- Bi<sub>2</sub>Zr<sub>3</sub>HfP<sub>2</sub> in P3m1, #156: DFT-r2SCAN permittivity at 633 nm (ε1) 5.4, permittivity at 633 nm (ε2) 18
- Ti2NiAl in P4/mmm: DFT-r2SCAN permittivity at 633 nm (ε1) 4.8, permittivity at 633 nm (ε2) 23
- Hf2TiNiCu2Al3 in Amm2: DFT-r2SCAN permittivity at 633 nm (ε1) 0.59, permittivity at 633 nm (ε2) 23
- InNi<sub>2</sub>Mg in P4/mmm, #123: DFT-r2SCAN permittivity at 633 nm (ε1) -3.1, permittivity at 633 nm (ε2) 10
- LaSc2NiIr2Sn3 in Amm2: DFT-r2SCAN permittivity at 633 nm (ε1) 5.2, permittivity at 633 nm (ε2) 20
- IrW<sub>2</sub>Ta<sub>3</sub> in P4/mmm, #123: DFT-r2SCAN permittivity at 633 nm (ε1) -3.0, permittivity at 633 nm (ε2) 30
- Ca2Pt3Al4Ge in P-4m2: DFT-r2SCAN permittivity at 633 nm (ε1) -11, permittivity at 633 nm (ε2) 21
- Cu<sub>5</sub>SrGe<sub>2</sub> in Immm, #71: DFT-r2SCAN permittivity at 633 nm (ε1) -9.5, permittivity at 633 nm (ε2) 12